Simulation summary

1. MnCrC2O6 (space group R-3): DFT-PBE density of states within about 0.2 eV of the Fermi level 0.340 states/eV per atom, spin polarisation near the Fermi level -100 %, largest spin moment on one atom 4.458 μB
2. Zr₄VN₅ (space group #166): DFT-PBEsol density of states within about 0.2 eV of the Fermi level 0.451 states/eV per atom
3. GaB₂PAs₂ (space group #156): DFT (LDA) density of states within about 0.2 eV of the Fermi level 0.111 states/eV per atom
4. WMo (space group Cmmm): DFT-r2SCAN (remark: doubtful: the k-mesh, or the interpolation on it, may be too coarse) density of states within about 0.2 eV of the Fermi level 0.503 states/eV per atom